{"compound": "Mg2Nb2O7", "space_group": "P-1, triclinic", "system": "neutral O vacancy (site 5 of 7), 44-atom cell, from the pure elements", "method": "r2SCAN meta-GGA", "formation energy [eV]": 5.91}
{"compound": "NbNi3", "system": "(0001) film, about 13 Å thick, with Ti for the outermost Nb", "method": "HISS", "theoretical energy band gap [eV]": 0.00}
{"compound": "Ba2Sr3Ca4", "space_group": "C2/m, monoclinic", "system": "neutral Ca vacancy (next to 2 Ba, 4 Ca and 6 Sr), 36-atom cell", "method": "HSE06 hybrid DFT", "N(E) within ~0.4 eV of E_F [states/eV per atom]": 1.089}
{"compound": "La5YAg4", "space_group": "P4/mmm", "system": "(110) surface, 7.9 Å film", "method": "GGA-PBEsol", "E_vac − E_F [eV]": 2.96}
{"compound": "InGa4AlP6", "space_group": "Pmm2, orthorhombic", "method": "revTPSS", "theoretical largest energy gap near the Fermi level [eV]": 1.499, "theoretical gap between the highest occupied and lowest unoccupied levels [eV]": 1.499}
{"compound": "Hf2ZrTiTe8", "space_group": "C2/m, monoclinic", "method": "r2SCAN+D3(BJ)", "mean interlayer d-spacing [Å]": 6.732}
{"compound": "Rb2NbO3F", "space_group": "I4mm", "system": "(100) surface, 8.0 Å film", "method": "DFT-LDA", "CBM depth below vacuum [eV]": 1.23}
{"compound": "Mg6YAg4", "space_group": "P-6m2, hexagonal", "system": "neutral Mg vacancy (4-fold site), 33-atom cell, from the pure elements", "method": "GAM", "formation energy [eV]": 0.66}
{"compound": "CsAlSe2(0 0 1) surface", "space_group": "C2/c, monoclinic", "system": "22.2 Å film", "method": "HSE06 hybrid DFT", "E_surf [J m-2]": 0.41}
{"compound": "In4GaAsSb4", "space_group": "R3m, rhombohedral", "method": "HSE06 hybrid DFT", "remark": "doubtful: it includes the strain energy of another functional's geometry", "E_f [eV per atom]": -0.23}
{"compound": "BaUTe4(1 0 0) surface", "space_group": "C2/m, monoclinic", "system": "6.1 Å film", "method": "MACE-MPA-0 (machine-learned potential)", "E_surf [J m-2]": 0.33}
{"compound": "Y2ZnGa3(11-20) surface", "space_group": "P3m1, trigonal", "system": "4.3 Å film", "method": "GGA-PBEsol", "N(E) within ~0.2 eV of E_F [states/eV per atom]": 0.868}